1. YSeF (No. 194), (11-20)-oriented surface, 3.9 Å slab: HISS theoretical band gap 2.8 eV
2. CdGeO3 perovskite (Pnma), (100) surface, 10.6 Å film: GGA-PBEsol theoretical band gap 1.1 eV
3. Al5InN5As (Cm): HSE06 theoretical band gap 2.8 eV
4. Zr2NbTe6 (No. 12), 2D sheet, 2 layers thick: HISS theoretical band gap 0.0 eV
5. Pb2Sn2SeTe3 (No. 166): LDA (remark: doubtful: the gap is so narrow that the bands may be crossed or inverted) theoretical band gap 0.1 eV
6. Y4CNS2 (P2/m): HISS theoretical band gap 0.0 eV
7. NaLiAl2Se4 (No. 82): GW (G₀W₀@HSE06) theoretical band gap 4.8 eV
8. LaNiCuSi2 (I-4m2), (100) surface, 8.2 Å film: HSE06 theoretical band gap 0.0 eV
9. Mn3Ir (No. 221), (111)-oriented surface, 4.1 Å slab: HISS theoretical band gap 0.0 eV; vs lab value: bulk Mn3Ir (L12 (AuCu3 type), Pm-3m): band gap = 0 eV (metallic, no gap)
10. MgZn5Se4Te2 (P31m), (10-10) surface, 12.4 Å film: HISS theoretical band gap 3.2 eV
11. ordered SrS0.2Se0.8 (No. 139), (100)-oriented surface, 4.4 Å slab: HISS theoretical band gap 3.5 eV
12. In3Se4 (No. 12), (110)-oriented surface, 11.4 Å slab: HISS theoretical band gap 0.0 eV; vs lab value: In3Se4 (phase not stated): optical gap = 0.55 eV (approximate, self-doped n-type)
13. CdSb2 (No. 164), (0001)-oriented surface, 5.5 Å slab: LDA theoretical band gap 0.0 eV
14. MgNi2Si2 (No. 139), (100)-oriented surface, 9.5 Å slab: HSE12s theoretical band gap 0.0 eV
15. HfZr2CN2 (No. 139): r²SCAN-L theoretical band gap 0.0 eV
16. Mg4GaSn (P4/mmm), (101) surface, 3.8 Å film: HISS theoretical band gap 0.0 eV